Calculated properties

formula & case & theory & remark & result \\
\hline
amorphous SiO2 with 4.1 OH per nm² & reaction O-SiPh(OMe)2* + H2O → O-SiPh(OH)(OMe)* + MeOH (co-reactant's ligand exchange; following O-H* + SiPh(OMe)3 → O-SiPh(OMe)2* + MeOH; the grafted Si is bonded to one O of the surface), 1.45 nm² cell & r2SCAN+rVV10 & one patch of a glass that a learned potential made & q_Bader of the reacting Si atom at the TS 3.25 e \\
bare Cu(111) & reaction SiH3(NiPr2) → SiH2(NiPr2)* + H* (SiH3(NiPr2) = (diisopropylamino)silane) at a full inhibitor layer of butanethiol (bound by BuSH → C4H9S* + ½ H2; 6.1 per nm²), less one molecule per cell,, 1.48 nm² cell & r2SCAN+rVV10 & - & Bader partial charge on the reacting Si atom in the transition-state structure 2.10 e; Bader partial charge on the reacting H atom in the transition-state structure -0.33 e \\
otherwise hydrogen-terminated 4H-SiC(000-1) surface with steps one bilayer high & reaction Br* + H* → HBr(g) (recombinative desorption) at an atom of a step's edge and the lower terrace's nearest (Si-Br and C-H), surface supercell of 2.62 nm² & r2SCAN+rVV10 & - & q_Bader of the reacting Si atom at the TS 2.28 e; q_Bader of the reacting C atom at the TS -2.36 e; q_Bader of the reacting H atom at the TS 0.16 e; q_Bader of the reacting Br atom at the TS -0.26 e \\
amorphous Si3N4 with 4.3 NH2 and 4.3 NH per nm² & reaction [CH3O3S]* + MoCl5 → Cl* + [CH3O3S]MoCl4 at a full inhibitor layer of methanesulfonic acid (bound by MeSO3H + NH2* → CH3SO3* + NH3; 3.4 per nm²), 1.16 nm² cell & r2SCAN+rVV10 & one patch of a glass that a learned potential made; the slab has a lower form & Bader partial charge on the reacting Si atom in the transition-state structure 3.11 e; Bader partial charge on the reacting O atom in the transition-state structure -1.49 e; Bader partial charge on the reacting Mo atom in the transition-state structure 2.16 e; Bader partial charge on the reacting Cl atom in the transition-state structure -0.57 e \\
model native oxide of Cu: Cu2O(100), bridging OH coverage 5.6 per nm² & reaction C3H9Si* + H2O → C3H10OSi + H* at a full inhibitor layer of (dimethylamino)trimethylsilane (bound by SiMe3(NMe2) + H* → SiC3H9* + C2H7N; 2.8 per nm²), supercell area of 1.43 nm² & r2SCAN+rVV10 & - & Bader partial charge on the reacting Si atom in the transition-state structure 3.03 e; Bader partial charge on the reacting H atom in the transition-state structure 0.62 e \\
α-Al2O3(0001), hydroxylated, 15.3 bridging OH groups/nm² & reaction O-H* + SiH2(NEt2)2 → O-SiH2(NEt2)* + HNEt2 (first ligand exchange), surface supercell of 1.37 nm² & r2SCAN+rVV10 & - & q_Bader of the reacting Si atom at the TS 3.08 e; q_Bader of the reacting N atom at the TS -1.44 e \\